Q: What does ωB97X-D3(BJ) give for gaseous Ni(acac)2⁺ (doublet, cation of: bis(acetylacetonato)nickel) (remark: a ground state's spin is unsure)?
A: The shortest centre–ligand Ni–O bond distance is 1.812 Å, the largest Ni–O separation between centre and ligand is 1.926 Å, the smallest oxygen–nickel–oxygen angle is 86 deg and the widest angle at nickel between two Ni–O bonds is 177 deg.

Q: What does ωB97X-D3(BJ) give for gaseous Ni(OH)(acac)⁺ (doublet, cation of: (acetylacetonato)(hydroxo)nickel) (remark: a ground state's spin is unsure)?
A: The shortest centre–ligand Ni–O bond distance is 1.715 Å, the largest Ni–O separation between centre and ligand is 2.018 Å, the smallest oxygen–nickel–oxygen angle is 89 deg and the widest angle at nickel between two Ni–O bonds is 158 deg.